{"compound": "gaseous Mo(CO)5(thf)⁺", "system": "doublet, cation of: pentacarbonyl(tetrahydrofuran)molybdenum", "method": "ωB97X-D3(BJ)", "highest Hirshfeld spin population on one carbonyl ligand": 0.12, "Hirshfeld spin population on the tetrahydrofuran ligand": 0.06}
{"compound": "dissociation of gaseous Co(CF3)(CO)3 into Co(CF3)(CO)2 and CO", "method": "B2GP-PLYP-D3(BJ)//ωB97X-D3(BJ)", "remark": "not checked against measurements; a ground state's spin is unsure", "bond dissociation energy at 0 K [eV]": 1.86}
{"compound": "H elimination from adsorbed Ir(hfac)(CO)2, Ir(hfac)(CO)2* → Ir(CF3C(O)CC(CF3)O)(CO)2* + H*, on Ir(211) at a CO precoverage of 7.7 nm⁻²", "system": "1.82 nm² cell, hfac: hexafluoroacetylacetonate", "method": "harmonic transition-state theory on optB88-vdW//rev-vdW-DF2", "remark": "the same calculation in rev-vdW-DF2 missed its lab check on clean surfaces' barriers; it may split as it lands; may be too fast, as any rise to the separated fragments isn't counted", "log10 of the forward rate constant in s⁻¹ (200 °C)": -2.7, "log10 of the forward rate constant in s⁻¹ (300 °C)": 0.1, "log10 of the forward rate constant in s⁻¹ (400 °C)": 2.1}
{"compound": "monoclinic HfO2", "space_group": "P21/c", "system": "La on Hf's site next to Si on Hf's site, charge 0, spin 1/2, about C1 symmetry, nucleus: O with 1 Si at 1.74 Å, 1 Hf at 2.26 Å and 1 La at 2.60 Å, 2.1 Å from the atom with the most spin", "method": "HSE", "remark": "a lower, rearranged state exists", "principal ¹⁷O hyperfine value (smallest in size) [MHz]": -9.23, "principal ¹⁷O hyperfine value (middle in size) [MHz]": -9.63, "principal ¹⁷O hyperfine value (largest in size) [MHz]": -216, "core-polarization part of the isotropic ¹⁷O hyperfine coupling [MHz]": 58.8}